1. polar orthorhombic Hf0.5Zr0.5O2(001) thin film (space group Pca2_1) with silicon-terminated CoSi2(001) top and bottom electrodes shorted together, 8 cation planes thick, ordered alloy, fluorite-type CoSi2 strained to fit the film, abrupt single-domain model, polarization counted from cubic fluorite, with 1/2 H added for each outermost cation at its top interface: PBEsol on r2SCAN+rVV10 geometries (remark: not checked against measurements; the electrode is strained by up to 5.1%; such voltages were far off in lab checks, mostly with the wrong sign) top-minus-bottom electron barrier asymmetry at D = 0, expressed as a voltage -0.28 V
2. a shorted capacitor of polar (Pca21) ZrO2 (001) between Ti-ended TiN(111) electrodes, 8 cation planes thick, rock-salt TiN strained to fit the film, abrupt single-domain model, polarization counted from cubic fluorite, with 1/2 O removed and 1/2 N added for each outermost cation at its top interface: LDA on r2SCAN+rVV10 geometries (remark: not checked against measurements; a band edge is near the Fermi level in r2SCAN+rVV10, so carriers may spill into the film; electrons in the film probably pin an interface's barrier; such voltages were far off in lab checks, mostly with the wrong sign) top-minus-bottom electron barrier asymmetry at D = 0, expressed as a voltage 0.03 V
3. metal-ferroelectric-metal stack of (111)-oriented Pca2_1 Hf0.5Zr0.5O2 and Pt(111) electrodes at zero bias, 6 cation planes thick, ordered alloy, fcc Pt strained to fit the film, abrupt single-domain model, polarization counted from cubic fluorite, with Al in place of all the outermost cations and 1/2 O removed for each outermost cation at its top interface: PBEsol on r2SCAN+rVV10 geometries (remark: not checked against measurements; an electrode reconstructed; such voltages were far off in lab checks, mostly with the wrong sign) top-minus-bottom electron barrier asymmetry at D = 0, expressed as a voltage 0.23 V
4. short-circuited capacitor of wurtzite Al0.67Sc0.33N (0001) between a W(110) bottom electrode and an Al(111) top electrode, 8 cation planes thick, ordered alloy with zigzag chains of the rarer cation, bcc W and fcc Al strained to fit the film, abrupt single-domain model: RPBE on r2SCAN+rVV10 geometries (remark: not checked against measurements; an electrode reconstructed; such voltages were far off in lab checks, mostly with the wrong sign) top-minus-bottom electron barrier asymmetry at D = 0, expressed as a voltage -0.12 V
5. polar Pca2_1 Hf0.5Zr0.5O2(001) slab between the N faces of two TiN(111) electrodes shorted together, 8 cation planes thick, ordered alloy, rock-salt TiN strained to fit the film, abrupt single-domain model, polarization counted from cubic fluorite, with 1 O removed for each outermost cation at its top interface: PBEsol on r2SCAN+rVV10 geometries (remark: not checked against measurements; an electrode reconstructed; such voltages were far off in lab checks, mostly with the wrong sign) top-minus-bottom electron barrier asymmetry at D = 0, expressed as a voltage -1.20 V
6. short-circuited capacitor of wurtzite Al0.67Sc0.33N (0001) between a Pt(111) bottom electrode and a W(110) top electrode, 8 cation planes thick, ordered alloy with zigzag chains of the rarer cation, fcc Pt and bcc W strained to fit the film, abrupt single-domain model: LDA on r2SCAN+rVV10 geometries (remark: not checked against measurements; an electrode reconstructed; such voltages were far off in lab checks, mostly with the wrong sign) top-minus-bottom electron barrier asymmetry at D = 0, expressed as a voltage -0.70 V
7. shorted capacitor of wurtzite Al0.67Sc0.33N (0001) on Pt(111) and under W-ended WN(0001), 8 cation planes thick, ordered alloy with zigzag chains of the rarer cation, fcc Pt and NiAs-type WN strained to fit the film, abrupt single-domain model: LDA on r2SCAN+rVV10 geometries (remark: not checked against measurements; such voltages were far off in lab checks, mostly with the wrong sign) top-minus-bottom electron barrier asymmetry at D = 0, expressed as a voltage -0.79 V
8. short-circuited Mo(110)/Hf0.5Zr0.5O2(001)/Mo(110) capacitor with a polar Pca2_1 film, 8 cation planes thick, ordered alloy, bcc Mo strained to fit the film, abrupt single-domain model, polarization counted from cubic fluorite, with Ta in place of the metal of the electrode's first plane at its top interface: r2SCAN+rVV10 (remark: not checked against measurements; such voltages were far off in lab checks, mostly with the wrong sign) top-minus-bottom electron barrier asymmetry at D = 0, expressed as a voltage -0.27 V
9. parallel-plate capacitor of wurtzite-type Al0.67Sc0.33N(0001) with both Mo(110) plates grounded, 8 cation planes thick, ordered alloy with zigzag chains of the rarer cation, bcc Mo strained to fit the film, single domain, with Y in place of all the outermost cations at its top interface: TASK on r2SCAN+rVV10 geometries (remark: not checked against measurements; an interface reacted; carriers spilled into the film in r2SCAN+rVV10, so barriers and fields reflect a pinned band edge, not the interface; such voltages were far off in lab checks, mostly with the wrong sign) top-minus-bottom electron barrier asymmetry at D = 0, expressed as a voltage -0.68 V
10. shorted MIM structure with VN(001) plates and a (001)-oriented P4mm PbTiO3 insulator, 16 cation planes thick, ending in TiO2 below and PbO above, rock-salt VN strained to fit the film, abrupt single-domain model: PBEsol on r2SCAN+rVV10 geometries (remark: not checked against measurements; the electrode is strained by up to 5.3%; sensitive to spin; carriers spilled into the film in r2SCAN+rVV10, so barriers and fields reflect a pinned band edge, not the interface; electrons in the film probably pin an interface's barrier; sensitive to the k-mesh; such voltages were far off in lab checks, mostly with the wrong sign) top-minus-bottom electron barrier asymmetry at D = 0, expressed as a voltage -0.03 V
11. short-circuited Mo(110)/HfO2(001)/Mo(110) capacitor with a polar Pca2_1 film, 8 cation planes thick, bcc Mo strained to fit the film, abrupt single-domain model, polarization counted from cubic fluorite, with 1/2 O added and 1/2 H added for each outermost cation at its top interface: LDA on r2SCAN+rVV10 geometries (remark: not checked against measurements; such voltages were far off in lab checks, mostly with the wrong sign) top-minus-bottom electron barrier asymmetry at D = 0, expressed as a voltage -0.25 V
12. parallel-plate capacitor of wurtzite-type Al0.67Sc0.33N(0001) with both Pt(111) plates grounded, 8 cation planes thick, ordered alloy with zigzag chains of the rarer cation, fcc Pt strained to fit the film, abrupt single-domain model, with Ti in place of the metal of the electrode's first plane at its top interface: TASK on r2SCAN+rVV10 geometries (remark: not checked against measurements; an electrode reconstructed; such voltages were far off in lab checks, mostly with the wrong sign) top-minus-bottom electron barrier asymmetry at D = 0, expressed as a voltage -1.45 V